TS for the homogeneous vapor-phase exchange of ligands that converts NbH2F3 and AlH3 into NbH3F2 and AlH2F, singlet-state reaction by ωB97X-D3(BJ) → forming Al–F bond length 2.34 Å, Mayer bond index for the forming Al-F bond 0.19
TS for the homogeneous vapor-phase exchange of ligands that converts Pt(CH3)F5 and Al(CH3)3 into Pt(CH3)2F4 and Al(CH3)2F, on the triplet surface by ωB97X-D3(BJ) → forming Al–F bond length 1.68 Å, Mayer bond index for the forming Al-F bond 1.02